Computed values

## α-cristobalite SiO₂(101) surface with 4.9 single silanol groups per nm², band of the scissor of NH2 bonded to Hf and N (one mode per cell) at the reacting site after the step O-HfCl3* + N2H4 → O-HfCl2(NHNH2)* + HCl (earlier: HfCl4 binds at O-H and loses Cl as HCl), simulation cell of 1.6 nm²
GGA-PBEsol results
remark: not checked against measurements; the product may have lower forms; rough, from few k-points
infrared intensity (per cell, summed over both in-plane directions): 17 km/mol

## non-crystalline InGaZnO₄ formed by cooling at 270 kelvin per picosecond, Zn atom (bonded to 4 O; 3.70 Å from the defect) at an O vacancy (charge 0; the missing O was bonded to 1 In, 1 Ga and 2 Zn; nearest metals Zn at 1.8 Å, Ga at 1.9 Å, In at 2.0 Å, Zn at 2.5 Å and Zn at 3.7 Å)
r2SCAN meta-GGA results
remark: such values missed their lab check; a learned potential made the glass
quadrupole coupling C_Q of ⁶⁷Zn: 16.8 MHz
field-gradient asymmetry η: 0.47